First-principles data

According to B3LYP, PbSe (R3m) has a calculated band gap of 2.30 eV. When PbSe (phase not stated) is measured, the band gap is 0.27 eV (300 K, at L point).
At the BEEF-vdW level, V₂CrCN₂ (Fmmm) ((001)-plane biaxial strain: -1%) shows a density of states within about 0.4 eV of the Fermi level of 0.720 states/eV per atom and a largest spin moment on one atom of 1.422 μB.
According to r2SCAN meta-GGA, In₂CdGeP₄ (I4̄2m) has a volume of 24.1 Å³/atom.
At the r2SCAN meta-GGA level, anti-CdI2-type Ta₂C shows a lattice constant a of 3.114 Å, a lattice constant c of 4.945 Å, a density of 14.95 g/cm³, a mean distance to the nearest neighbour of 2.192 Å, a shortest distance from Ta to its first shell of neighbours of 2.192 Å and a longest distance from Ta to its first shell of neighbours of 2.192 Å. Experiment gives it a = 3.097, c = 4.94 Å and a density of 15.1 g/cm³ (298 K).
At the r2SCAN meta-GGA level, Mo₂V₄Zr₂Si₃Ge (C2) (cell parameters taken from Zr₂Ta₄Mo₂Si₃Ge) shows a density of states within about 0.4 eV of the Fermi level of 0.915 states/eV per atom.
According to OFR2, ZrHfSe₂Te₂ (P3̄m1) has a density of states within about 0.4 eV of the Fermi level of 0.205 states/eV per atom.
At the SevenNet-0 (machine-learned potential) level, Mn₂NbTi (P4/mmm) shows an elastic constant C44 of 20.13 GPa, a Poisson's ratio (Hill average) of 0.405, a longitudinal speed of sound in a polycrystal of 6.048 km/s, a transverse speed of sound in a polycrystal of 2.414 km/s and an elastic Debye temperature of 339.6 K.
According to M06-SX, Mo₃HfSe₂Te₆ (P3m1) has a density of states within about 0.4 eV of the Fermi level of 0.116 states/eV per atom.
According to r2SCAN+D3(BJ), C₇H₄BrNS (P2₁) has a volume of 12.5 Å³/atom.
At the r2SCAN+D3(BJ) level, TiSnPtSe6 (R3) shows a density of 6.493 g/cm³, a mean distance to the nearest neighbour of 2.542 Å, a lattice constant a of 6.401 Å, a lattice constant c of 18.07 Å and a mean distance from the Se site to its 3 nearest neighbours of 2.601 Å.
According to optB88-vdW, YCd (Pm3̄m) has a bulk modulus of 61 GPa.
At the optB86b-vdW level, B₇N₃P₃As (Imm2) (at p = 8 GPa) shows a calculated band gap of 0.26 eV.
At the r2SCAN meta-GGA level, ZnMg₄SSe₄ (P1) (uniaxial strain ∥ [001]: -3%, transverse dimensions constant) shows a calculated band gap of 3.17 eV.
According to MACE-MPA-0 (machine-learned potential), AuLiRbBr₄ (Pmmm) (remark: without LO-TO splitting) has a highest zone-center phonon of 189 cm-1.
At the HSE06+D3(BJ) level, C₃H₅N₃O₈ (Cmc2₁) (at p = 2 GPa) shows a calculated band gap of 5.53 eV.
According to r2SCAN+D3(BJ), C6F8O4 (P-1) (at 3 GPa) has a calculated band gap of 3.27 eV.
According to PBEsol+DMFT, Sn₃Cu₇Ni₂ (P3m1) has a calculated band gap of 0.00 eV.
At the HSE06 hybrid DFT level, Ni₉Rh₂Cr (P4/mmm) shows a calculated band gap of 0.00 eV.
According to HSE06 hybrid DFT, HfO₂ (Pa3̄) (remark: doubtful) has a hole mass (harmonic mean over directions) of 1.163 m_e.
According to EAM (force field), AgPd₅ (C2/m) (under biaxial strain of +2% in the (001) plane, other dimensions fixed) has an energy relative to the unstrained cell of 13.54 meV/atom and a mean in-plane stress, positive in tension of 6.723 GPa.
According to r2SCAN meta-GGA, SrCaLu4O8 (Amm2) has a density of 8.206 g/cm³, a mean distance to the nearest neighbour of 2.227 Å, a lattice constant a of 10.89 Å, a lattice constant b of 3.272 Å, a lattice constant c of 10.85 Å and a mean distance from the Lu site to its 6 nearest neighbours of 2.252 Å.
At the DFT-LDA level, GeZrO₃ (P4mm) shows a volume of 13.4 Å³/atom.
According to OFR2, Al₃Cu₂Pt (P4/mmm) has a formation energy of -0.45 eV/atom.
At the DFT-LDA level, Al₂In₃B₃P₈ (P222) ((010)-plane biaxial strain: +2%) shows a calculated smallest direct gap of 0.664 eV.
According to r2SCAN+D3(BJ), C₁₅H₁₅N₃O₂ (P1̄) has a hole mass (harmonic mean over directions) of 2.865 m_e.
At the r2SCAN meta-GGA level, CdV₄O₁₀ (Amm2) shows a longest distance from Cd to its first shell of neighbours of 2.212 Å.
According to r2SCAN meta-GGA, CdMgSe₂ (P4̄m2) has a bulk modulus of 51 GPa.
According to r2SCAN meta-GGA, Ta₆V₂HfC₆ (Immm) ((010)-plane biaxial strain: -2.4%) has a lattice constant a of 4.326 Å, a lattice constant b of 9.349 Å, a lattice constant c of 9.081 Å, a density of 13.01 g/cm³, a mean distance to the nearest neighbour of 2.102 Å and a shortest distance from Hf to its first shell of neighbours of 2.196 Å.
According to vdW-DF3-opt1, Ru₅W₂ (R3̄m) ((0001)-plane biaxial strain: -1.2%) has a calculated band gap of 0.00 eV.
At the HSE03 level, V2MoO6 (P-31m) (on the lattice of Ta2MoO6) shows a largest spin moment on one atom of 1.714 μB.
According to r2SCAN meta-GGA, NiLaO₃ (Imma) has a density of states within about 0.2 eV of the Fermi level of 0.291 states/eV per atom.
According to r2SCAN-L, BiAgSiSe₄ (I4̄) has an electron effective mass of 0.53 m_e.